Q: What does r²SCAN+rVV10 give for the reaction AlHMe2 → AlMe2* + H* (AlHMe2 = hydridodimethylaluminium) on bare Cu(111) surface (lateral cell area: 0.88 nm²) (remark: not checked against measurements)?
A: The reaction energy (from the separated reactants to the adsorbed products) is -1.87 eV.

Task: estimate the RPBE//rev-vdW-DF2 result for the reaction CH2NC* → CH2* + CN* on Mo/N-terminated β-Mo2N(001) (remark: not checked against measurements; the program warned about an electronic state).
Answer: reaction energy (each species adsorbed separately) -0.26 eV

Task: estimate the rev-vdW-DF2//r²SCAN+rVV10 result for the reaction O-H* + MoCl5 → O-MoCl4* + HCl at a full inhibitor layer of ethanol (bound by EtOH + OH* → C2H5O* + H2O; 5.6 per nm²), less one molecule per cell, on Cu2O(100) with 5.6 bridging OH per nm² (a model of copper's native oxide) (1.43 nm² cell) (remark: not checked against measurements; the separated products may be too high).
Answer: reaction energy (from the separated reactants to the separated products) -0.62 eV

Task: estimate the optB88-vdW//rev-vdW-DF2 result for splitting of CHCCHCHCCH* into co-products CHCCHCHC* and CH* on the (110) face of tungsten (remark: not checked against measurements).
Answer: reaction energy (each species adsorbed separately) -0.05 eV

Q: What does r²SCAN+rVV10 give for the reaction C6H9* + H2 → hexyne + H* at a full inhibitor layer of 3-hexyne (bound by hexyne → C6H9* + ½ H2; 3.3 per nm²) on bare Mo(110) surface (lateral cell area: 1.54 nm²) (remark: this method missed its lab check on layers' densities and losses; the reference surface relaxed to a lower form)?
A: The reaction energy (from the separated reactants to the adsorbed products) is -1.22 eV, the reaction energy (from the separated reactants to the separated products) is 1.80 eV and the desorption energy of the gaseous product is 3.02 eV.

Q: What does HSE06-D3(BJ)//r²SCAN+rVV10 give for the reaction [C2H3O2]H* + Ru(EtCp)2 → [C2H3O2]Ru(EtCp)* + EtCpH (Ru(EtCp)2 = bis(ethylcyclopentadienyl)ruthenium) at a full inhibitor layer of acetic acid (bound by AcOH + OH* → C2H3O2* + H2O; 3.9 per nm²), less one molecule per cell, on a-Ta<sub>2</sub>O<sub>5</sub> with a surface OH coverage of 4.7 per nm² (lateral cell area: 1.27 nm²) (remark: not checked against measurements; one patch of a glass that a learned potential made; the slab has a lower form)?
A: The reaction energy (from the separated reactants to the adsorbed products) is -0.02 eV and the reaction energy (from the separated reactants to the separated products) is 0.85 eV.

Q: What does r²SCAN+rVV10 give for the reaction O-H* + Ru(EtCp)2 → O-Ru(EtCp)* + EtCpH (Ru(EtCp)2 = bis(ethylcyclopentadienyl)ruthenium) at a full inhibitor layer of trimethoxy(propyl)silane (bound by Si(nPr)(OMe)3 + H* → SiC5H13O2* + CH4O; 2.5 per nm²), less one molecule per cell, on a-HfO<sub>2</sub> with a surface OH coverage of 6.7 per nm² (lateral cell area: 1.19 nm²) (remark: not checked against measurements; a surface atom is drawn up, over an unknown barrier; one patch of a glass that a learned potential made; the separated products may be too high)?
A: The reaction energy (from the separated reactants to the separated products) is 3.15 eV.

Q: What does rev-vdW-DF2 give for the decomposition of adsorbed AlH(N(CH<sub>3</sub>)<sub>3</sub>) into adsorbed Al(N(CH<sub>3</sub>)<sub>3</sub>) and an adsorbed H atom on Ir(111) (remark: this method puts whole depositions too far uphill; a bond is so stretched that an adsorbate may be little more than its pieces)?
A: The reaction energy (each species adsorbed separately) is 0.00 eV.

Task: estimate the r²SCAN+rVV10//rev-vdW-DF2 result for the reaction Rh(C2H4)2* → Rh(C2H4)* + C2H4* on Si-terminated MnP-type RhSi(011) (axes b < a < c) (remark: this method puts whole depositions too far uphill).
Answer: reaction energy (each species adsorbed separately) 0.05 eV

Q: What does RPBE//rev-vdW-DF2 give for the surface reaction Sc(CH<sub>3</sub>)Br<sub>2</sub>_ads → ScBr<sub>2</sub>_ads + CH<sub>3</sub>_ads at the Al/Sc-terminated (111) surface of Al<sub>3</sub>Sc (remark: this method puts whole depositions too far uphill)?
A: The reaction energy (each species adsorbed separately) is 0.10 eV.

Task: estimate the rev-vdW-DF2 result for the elementary step cyclo[C(CH<sub>2</sub>CH<sub>3</sub>)(SiCl)CHCHCHCH]* ⟶ cyclo[C(CH<sub>2</sub>CH<sub>3</sub>)(Si)CHCHCHCH]* + Cl* on the Ru/Si-terminated (110) facet of RuSi in the CsCl structure (remark: not checked against measurements).
Answer: reaction energy (each species adsorbed separately) 0.69 eV

Q: What does r²SCAN+rVV10 give for the reaction SiH3* + H* → SiH2* + H2(g) (elimination from an adsorbed fragment; the group's H leaves with the other site's H) at the two atoms of one dimer (Ge-SiH3 and Ge-H) on otherwise H-terminated Si(001)-(2×1) (2.36 nm² slab cell) (remark: not checked against measurements; the path's product lies well above the lowest)?
A: The reaction energy (to the separated products) is 2.34 eV.